## amorphous InGaZnO4 (cooled at 270 K/ps), In atom (neighbours O at 2.04, 2.12, 2.22, 2.28 and 2.48 Å; nearest metal Ga at 2.99 Å; 2.04 Å from the defect) with the most spin in its sphere at an O vacancy (charge +1; the missing O was bonded to 2 In and 2 Zn; nearest metals Zn at 1.8 Å, In at 2.0 Å, Zn at 2.1 Å, In at 2.4 Å and Ga at 3.4 Å)
LAK on r2SCAN geometries results
remark: not checked against measurements; a learned potential made the glass; it may ionize in a larger cell; the isotropic part lacks core polarization; this form is never the stable one in HSE06
isotropic ¹¹⁵In hyperfine coupling: 2218 MHz
principal ¹¹⁵In hyperfine value (smallest in size): 2163 MHz
principal ¹¹⁵In hyperfine value (middle in size): 2168 MHz
principal ¹¹⁵In hyperfine value (largest in size): 2323 MHz